crystal, system, method, remark, force on the H2O group directed back towards the surface at 13.3 fs [eV/Å], force on the H2O group directed back towards the surface at 29.8 fs [eV/Å], force on the H2O group directed back towards the surface at 49.3 fs [eV/Å], force on the H2O group directed back towards the surface at 71.8 fs [eV/Å], force on the H2O group directed back towards the surface at 100.3 fs [eV/Å]
"hydroxylated monoclinic HfO2(-111), with 2.3 terminal OH, 2.3 bridging OH and 2.3 H2O per nm²", "recoil ejection of H2O from the surface, T = 0 K, supercell area 1.31 nm², one trajectory following a 1.59 eV outward normal recoil of the whole H2O species, with its O atom 0.25 Å deeper than the topmost atom and 1 O–Hf bond to the surface", r2SCAN molecular dynamics, "may be off, as the trajectory didn't conserve energy well", 1.05, 0.59, 0.38, 0.22, 0.09